Calculated properties

At the PBEsol on rescaled r2SCAN geometries level, P trapped at a vacancy of Si in Ni$_2$Si in Pnma (P adjacent to 9 Ni) (remark: not checked against measurements; the lowest interstitial has a host atom off its site, which may take a high barrier to reach; in the undisturbed crystal it would dissolve less, bind to vacancies more strongly and perhaps move faster) shows an E$_b$ of interstitial P to the vacancy (no ZPE, E$_b$ > 0 for attraction) of 5.07 eV and a P–vacancy binding energy (relative to interstitial P, positive for attraction, with r2SCAN ZPE correction) of 5.08 eV.